Computed values

Q: What does AM05 give for RuOs3GeSn3 in P1, no. 1?
A: The energy relative to the composition-weighted average of Ru4GeSn3 and Os4GeSn3 in their R3 forms is -5.906 meV/atom.

Q: What does DFT-PBEsol give for OsRu3GeSn3 in P1?
A: The energy relative to the composition-weighted average of Ru4GeSn3 and Os4GeSn3 in their R3 forms is -5.573 meV/atom.